Calculated properties

(001)-oriented polar orthorhombic Hf0.5Zr0.5O2 (space group Pca2_1) between short-circuited (110)-oriented tungsten electrodes, 8 cation planes thick, ordered alloy, bcc W strained to fit the film, abrupt single-domain model, polarization counted from cubic fluorite, with 1/2 O added and 1/2 H added for each outermost cation at its top interface, polarized toward the top interface, at the interface that the polarization points away from
functional: r2SCAN+rVV10
remark: not checked against measurements
number of contacts per unit area between film Zr and electrode W atoms: 13.9 per nm²
length of the shortest contact between zirconium in the film and tungsten in the electrode: 2.94 angstrom
mean interfacial bond length between film Zr and electrode W: 3.41 angstrom